DFT results

At the r2SCAN+rVV10 level, Si$_{78}$O$_{10}$H$_{12}$ glass (at.%, density 2.380 g/cm³) (remark: a learned potential made the glass) shows a constant-volume specific heat (harmonic approximation, 500 K) of 0.904 J/(g K) and a constant-volume specific heat (harmonic approximation, 600 K) of 0.939 J/(g K). According to DFT-r2SCAN, non-crystalline Co$_{42}$Fe$_{39}$B$_{19}$ (at.%) (remark: a learned potential made the glass) has a constant-volume specific heat (harmonic approximation, 500 K) of 0.487 J/(g K) and a constant-volume specific heat (harmonic approximation, 600 K) of 0.495 J/(g K). According to r2SCAN+rVV10, Ge$_{27}$Si$_{37}$Te$_{36}$ glass (at.%) (remark: a learned potential made the glass) has a constant-volume specific heat (harmonic approximation, 500 K) of 0.316 J/(g K) and a constant-volume specific heat (harmonic approximation, 600 K) of 0.320 J/(g K). At the r2SCAN+rVV10 level, (Al$_2$O$_3$)$_{0.6}$(HfO$_2$)$_{0.16}$(ZrO$_2$)$_{0.16}$(SiO$_2$)$_{0.08}$ glass (remark: a learned potential made the glass) shows a constant-volume specific heat (harmonic approximation, 100 K) of 0.183 J/(g K), a constant-volume specific heat (harmonic approximation, 150 K) of 0.311 J/(g K), a constant-volume specific heat (harmonic approximation, 200 K) of 0.422 J/(g K), a constant-volume specific heat (harmonic approximation, 250 K) of 0.513 J/(g K), a constant-volume specific heat (harmonic approximation, 300 K) of 0.584 J/(g K) and a constant-volume specific heat (harmonic approximation, 400 K) of 0.681 J/(g K). At the r2SCAN+rVV10 level, As$_5$Te$_{78}$Se$_6$S$_{11}$ glass (at.%) (remark: a learned potential made the glass) shows a constant-volume specific heat (harmonic approximation, 100 K) of 0.181 J/(g K), a constant-volume specific heat (harmonic approximation, 150 K) of 0.201 J/(g K), a constant-volume specific heat (harmonic approximation, 200 K) of 0.209 J/(g K), a constant-volume specific heat (harmonic approximation, 250 K) of 0.214 J/(g K), a constant-volume specific heat (harmonic approximation, 300 K) of 0.217 J/(g K) and a constant-volume specific heat (harmonic approximation, 400 K) of 0.220 J/(g K). According to r2SCAN+rVV10, (Y$_2$O$_3$)$_{0.333}$(SiO$_2$)$_{0.387}$(ZrO$_2$)$_{0.28}$ glass (remark: a learned potential made the glass) has a constant-volume specific heat (harmonic approximation, 100 K) of 0.201 J/(g K), a constant-volume specific heat (harmonic approximation, 150 K) of 0.308 J/(g K), a constant-volume specific heat (harmonic approximation, 200 K) of 0.390 J/(g K), a constant-volume specific heat (harmonic approximation, 250 K) of 0.452 J/(g K), a constant-volume specific heat (harmonic approximation, 300 K) of 0.498 J/(g K) and a constant-volume specific heat (harmonic approximation, 400 K) of 0.561 J/(g K). At the r2SCAN+rVV10 level, C$_{52}$Si$_{25}$H$_{23}$ glass (density 2.574 g/cm³) (remark: a learned potential made the glass) shows a constant-volume specific heat (harmonic approximation, 100 K) of 0.171 J/(g K), a constant-volume specific heat (harmonic approximation, 150 K) of 0.337 J/(g K), a constant-volume specific heat (harmonic approximation, 200 K) of 0.504 J/(g K), a constant-volume specific heat (harmonic approximation, 250 K) of 0.661 J/(g K), a constant-volume specific heat (harmonic approximation, 300 K) of 0.802 J/(g K) and a constant-volume specific heat (harmonic approximation, 400 K) of 1.03 J/(g K). According to r2SCAN+rVV10, amorphous C80H20 at 2.310 g/cm³ (remark: a learned potential made the glass) has a constant-volume specific heat (harmonic approximation, 500 K) of 1.39 J/(g K) and a constant-volume specific heat (harmonic approximation, 600 K) of 1.60 J/(g K). According to r2SCAN+rVV10, Si$_{67}$H$_{33}$ glass (density 2.074 g/cm³) (remark: a learned potential made the glass) has a constant-volume specific heat (harmonic approximation, 500 K) of 1.03 J/(g K) and a constant-volume specific heat (harmonic approximation, 600 K) of 1.08 J/(g K). According to DFT-r2SCAN, amorphous W68Ti17Al15 (remark: a learned potential made the glass; some cells are partly ordered) has a constant-volume specific heat (harmonic approximation, 500 K) of 0.177 J/(g K) and a constant-volume specific heat (harmonic approximation, 600 K) of 0.178 J/(g K). According to r2SCAN+rVV10, amorphous Si47B34P19 oxide (remark: a learned potential made the glass) has a constant-volume specific heat (harmonic approximation, 500 K) of 1.03 J/(g K) and a constant-volume specific heat (harmonic approximation, 600 K) of 1.10 J/(g K). At the r2SCAN+rVV10 level, amorphous Si63B21K16 oxide (remark: a learned potential made the glass) shows a constant-volume specific heat (harmonic approximation, 500 K) of 0.981 J/(g K) and a constant-volume specific heat (harmonic approximation, 600 K) of 1.05 J/(g K). At the r2SCAN+rVV10 level, (In$_2$O$_3$)$_{0.331}$(SnO$_2$)$_{0.621}$(Ga$_2$O$_3$)$_{0.048}$ glass (remark: a learned potential made the glass) shows a constant-volume specific heat (harmonic approximation, 500 K) of 0.434 J/(g K) and a constant-volume specific heat (harmonic approximation, 600 K) of 0.447 J/(g K). According to r2SCAN+rVV10, amorphous Al88Si12 oxynitride with 50% N (remark: a learned potential made the glass) has a constant-volume specific heat (harmonic approximation, 100 K) of 0.196 J/(g K), a constant-volume specific heat (harmonic approximation, 150 K) of 0.366 J/(g K), a constant-volume specific heat (harmonic approximation, 200 K) of 0.522 J/(g K), a constant-volume specific heat (harmonic approximation, 250 K) of 0.654 J/(g K), a constant-volume specific heat (harmonic approximation, 300 K) of 0.760 J/(g K) and a constant-volume specific heat (harmonic approximation, 400 K) of 0.909 J/(g K). According to r2SCAN+rVV10, amorphous Sb17Ge5Se46Te32 (remark: a learned potential made the glass) has a constant-volume specific heat (harmonic approximation, 100 K) of 0.192 J/(g K), a constant-volume specific heat (harmonic approximation, 150 K) of 0.217 J/(g K), a constant-volume specific heat (harmonic approximation, 200 K) of 0.228 J/(g K), a constant-volume specific heat (harmonic approximation, 250 K) of 0.234 J/(g K), a constant-volume specific heat (harmonic approximation, 300 K) of 0.238 J/(g K) and a constant-volume specific heat (harmonic approximation, 400 K) of 0.241 J/(g K). According to r2SCAN+rVV10, amorphous Ge18S82 (remark: a learned potential made the glass) has a constant-volume specific heat (harmonic approximation, 500 K) of 0.602 J/(g K) and a constant-volume specific heat (harmonic approximation, 600 K) of 0.611 J/(g K). At the r2SCAN+rVV10 level, (Al$_2$O$_3$)$_{0.399}$(SiO$_2$)$_{0.503}$(CaO)$_{0.098}$ glass (remark: a learned potential made the glass) shows a constant-volume specific heat (harmonic approximation, 100 K) of 0.254 J/(g K), a constant-volume specific heat (harmonic approximation, 150 K) of 0.416 J/(g K), a constant-volume specific heat (harmonic approximation, 200 K) of 0.555 J/(g K), a constant-volume specific heat (harmonic approximation, 250 K) of 0.669 J/(g K), a constant-volume specific heat (harmonic approximation, 300 K) of 0.762 J/(g K) and a constant-volume specific heat (harmonic approximation, 400 K) of 0.897 J/(g K). According to r2SCAN+rVV10, Ge$_{20}$Sb$_{12}$Se$_{68}$ glass (at.%) (remark: a learned potential made the glass) has a constant-volume specific heat (harmonic approximation, 500 K) of 0.295 J/(g K) and a constant-volume specific heat (harmonic approximation, 600 K) of 0.297 J/(g K). According to DFT-r2SCAN, amorphous Ta68B32 (remark: a learned potential made the glass) has a constant-volume specific heat (harmonic approximation, 100 K) of 0.103 J/(g K), a constant-volume specific heat (harmonic approximation, 150 K) of 0.128 J/(g K), a constant-volume specific heat (harmonic approximation, 200 K) of 0.145 J/(g K), a constant-volume specific heat (harmonic approximation, 250 K) of 0.158 J/(g K), a constant-volume specific heat (harmonic approximation, 300 K) of 0.166 J/(g K) and a constant-volume specific heat (harmonic approximation, 400 K) of 0.178 J/(g K). At the r2SCAN+rVV10 level, (HfO$_2$)$_{0.907}$(Al$_2$O$_3$)$_{0.093}$ glass (remark: a learned potential made the glass) shows a constant-volume specific heat (harmonic approximation, 100 K) of 0.118 J/(g K), a constant-volume specific heat (harmonic approximation, 150 K) of 0.179 J/(g K), a constant-volume specific heat (harmonic approximation, 200 K) of 0.228 J/(g K), a constant-volume specific heat (harmonic approximation, 250 K) of 0.266 J/(g K), a constant-volume specific heat (harmonic approximation, 300 K) of 0.294 J/(g K) and a constant-volume specific heat (harmonic approximation, 400 K) of 0.330 J/(g K). At the r2SCAN+rVV10 level, Zn$_{20}$Sn$_{20}$O$_{60}$ glass (at.%) (remark: a learned potential made the glass) shows a constant-volume specific heat (harmonic approximation, 500 K) of 0.485 J/(g K) and a constant-volume specific heat (harmonic approximation, 600 K) of 0.500 J/(g K). According to r2SCAN+rVV10, amorphous La51Zr42Ge7 oxide (remark: a learned potential made the glass) has a constant-volume specific heat (harmonic approximation, 100 K) of 0.177 J/(g K), a constant-volume specific heat (harmonic approximation, 150 K) of 0.258 J/(g K), a constant-volume specific heat (harmonic approximation, 200 K) of 0.317 J/(g K), a constant-volume specific heat (harmonic approximation, 250 K) of 0.357 J/(g K), a constant-volume specific heat (harmonic approximation, 300 K) of 0.386 J/(g K) and a constant-volume specific heat (harmonic approximation, 400 K) of 0.421 J/(g K). According to DFT-r2SCAN, non-crystalline Co$_{50}$Ti$_{50}$ (at.%) (remark: a learned potential made the glass) has a constant-volume specific heat (harmonic approximation, 500 K) of 0.454 J/(g K) and a constant-volume specific heat (harmonic approximation, 600 K) of 0.458 J/(g K). According to r2SCAN+rVV10, Si$_{68}$H$_{20}$N$_{12}$ glass (density 2.341 g/cm³) (remark: a learned potential made the glass) has a constant-volume specific heat (harmonic approximation, 500 K) of 0.962 J/(g K) and a constant-volume specific heat (harmonic approximation, 600 K) of 1.01 J/(g K). At the DFT-r2SCAN level, amorphous Ni63B37 (remark: a learned potential made the glass) shows a constant-volume specific heat (harmonic approximation, 500 K) of 0.559 J/(g K) and a constant-volume specific heat (harmonic approximation, 600 K) of 0.573 J/(g K). At the r2SCAN+rVV10 level, amorphous Sn42Si24Zr20In14 oxide (remark: a learned potential made the glass) shows a constant-volume specific heat (harmonic approximation, 500 K) of 0.520 J/(g K) and a constant-volume specific heat (harmonic approximation, 600 K) of 0.541 J/(g K). According to r2SCAN+rVV10, amorphous Sb33Te35Se32 (remark: a learned potential made the glass) has a constant-volume specific heat (harmonic approximation, 500 K) of 0.224 J/(g K) and a constant-volume specific heat (harmonic approximation, 600 K) of 0.225 J/(g K). According to DFT-r2SCAN, non-crystalline Mo$_{68}$Ta$_{26}$Si$_6$ (at.%) (remark: a learned potential made the glass; some cells are partly ordered) has a constant-volume specific heat (harmonic approximation, 500 K) of 0.214 J/(g K) and a constant-volume specific heat (harmonic approximation, 600 K) of 0.215 J/(g K). According to r2SCAN+rVV10, Al$_{0.67}$La$_{0.33}$O$_{0.782}$N$_{0.479}$ glass (remark: a learned potential made the glass) has a constant-volume specific heat (harmonic approximation, 500 K) of 0.588 J/(g K) and a constant-volume specific heat (harmonic approximation, 600 K) of 0.613 J/(g K). According to r2SCAN+rVV10, (Al$_2$O$_3$)$_{0.212}$(HfO$_2$)$_{0.424}$(ZrO$_2$)$_{0.364}$ glass (remark: a learned potential made the glass) has a constant-volume specific heat (harmonic approximation, 100 K) of 0.146 J/(g K), a constant-volume specific heat (harmonic approximation, 150 K) of 0.231 J/(g K), a constant-volume specific heat (harmonic approximation, 200 K) of 0.301 J/(g K), a constant-volume specific heat (harmonic approximation, 250 K) of 0.355 J/(g K), a constant-volume specific heat (harmonic approximation, 300 K) of 0.396 J/(g K) and a constant-volume specific heat (harmonic approximation, 400 K) of 0.449 J/(g K). According to DFT-r2SCAN, amorphous B40Mo34W16Ti10 (remark: a learned potential made the glass) has a constant-volume specific heat (harmonic approximation, 100 K) of 0.134 J/(g K), a constant-volume specific heat (harmonic approximation, 150 K) of 0.190 J/(g K), a constant-volume specific heat (harmonic approximation, 200 K) of 0.229 J/(g K), a constant-volume specific heat (harmonic approximation, 250 K) of 0.257 J/(g K), a constant-volume specific heat (harmonic approximation, 300 K) of 0.278 J/(g K) and a constant-volume specific heat (harmonic approximation, 400 K) of 0.304 J/(g K). According to DFT-r2SCAN, non-crystalline W$_{51}$Y$_{20}$Zr$_{17}$Al$_{12}$ (at.%) (remark: a learned potential made the glass) has a constant-volume specific heat (harmonic approximation, 100 K) of 0.133 J/(g K), a constant-volume specific heat (harmonic approximation, 150 K) of 0.160 J/(g K), a constant-volume specific heat (harmonic approximation, 200 K) of 0.172 J/(g K), a constant-volume specific heat (harmonic approximation, 250 K) of 0.178 J/(g K), a constant-volume specific heat (harmonic approximation, 300 K) of 0.182 J/(g K) and a constant-volume specific heat (harmonic approximation, 400 K) of 0.186 J/(g K).